## cubic Ge1 Mn2 V1 [Fm-3m]
r2SCAN results
shear modulus: 46.3 GPa
Young's modulus: 122 GPa
Poisson ratio: 0.31
density: 6.98 g/cm³
hydrostatic bulk modulus: 109 GPa
universal anisotropy index: 11

## orthorhombic H4 K3 Pd2 [Cmcm]
r2SCAN results
reflectance (450 nm): 14 %
reflectance (550 nm): 28 %
reflectance (633 nm): 37 %
reflectance (650 nm): 37 %

## cubic F6 Fr2 Na1 Sc1 [Fm-3m]
HSE06 results
calculated band gap: 8.74 eV

## alpha-cristobalite GaPO$_4$
r2SCAN results
electron mass (along b): 0.53 m_e
electron mass (along a): 0.53 m_e
electron mass (along c): 0.54 m_e

## monoclinic Au2 Li1 O4 Pd1 [C2/m]
r2SCAN results
reflectance (450 nm): 33 %
reflectance (550 nm): 36 %
reflectance (633 nm): 31 %
reflectance (650 nm): 32 %

## monoclinic Cr2 Na2 Se6 Sn1 [C2/m]
r2SCAN results
net moment: 0.00 μB/atom

## HfFeB4 [Cmmm]
r2SCAN results
largest spin moment within a sphere: 1.07 μB

## Sc2Zr4Ga3C3 [C2/c]
r2SCAN results
mean Bader charge (Sc): 1.63 e
mean Bader charge (Zr): 1.65 e
mean Bader charge (Ga): -1.10 e
mean Bader charge (C): -2.19 e